Computed values

## diamond cubic Si (Fd-3m), interstitial C next to interstitial F, charge 0, spin 1/2, about Cs symmetry, nucleus: Si with 4 Si at 2.34 to 2.36 Å, 3.32 Å from the atom with the most spin, mean of 2 alike
r²SCAN on HSE06 geometries results
remark: sensitive to the k-mesh
spin density integrated over the atom's Voronoi cell: 0.033 electrons

## β-Si3N4 (P63/m, hexagonal), P(Si), charge -2, spin 1/2, about C1 symmetry, nucleus: P with 2 N at 1.73 to 1.76 Å, part of the defect and with the most spin
HSE results
remark: this charge is never the stable one
spin density integrated over the atom's Voronoi cell: 0.573 electrons
net s-electron spin within the atom's projector augmented-wave sphere: 0.022 electrons
site-projected net spin of p character (PAW sphere): 0.352 electrons
integrated d spin density inside the atomic PAW sphere: 0.012 electrons